DFT results

crystal & symmetry & system & functional & result \\
\hline
MnCo2 & Fd-3m & - & OFR2 & DOS near E$_F$ (about ±0.4 eV) 0.878 states/eV per atom; spin polarization ratio near the Fermi energy -60.27 %; highest spin magnetic moment among all atomic sites 3.644 Bohr magnetons \\
lanthanum zirconium scandium silicide LaZrScSi & Amm2, #38 & 1/1 superlattice & r2SCAN+D3(BJ) & DOS near E$_F$ (about ±0.4 eV) 1.129 states/eV per atom \\
Hf2V2FeRuNi2 & Pmm2 & 2 + 2 superlattice & r2SCAN & DOS near E$_F$ (about ±0.4 eV) 0.930 states/eV per atom \\
LiMgYAg & I-4m2 & 3 + 3 superlattice & HSE06 & DOS near E$_F$ (about ±0.4 eV) 0.679 states/eV per atom \\